formula & space group & system & theory & remark & defect formation energy [eV] \\
\hline
TiNb3 intermetallic & Fm-3m & neutral Ti-on-Nb antisite (next to 8 Nb), supercell size: 32 atoms, chemical potential limit: Ti-rich & PET-MAD-S 1.6 (machine-learned potential) & - & 0.34 \\
palladium nickel germanide Pd2Ni12Ge7 & P-6 & neutral Ge vacancy defect (site 3 of 3), supercell size: 42 atoms, reference: pure elements & optB88-vdW & doubtful: it includes the strain energy of another functional's geometry & 1.48 \\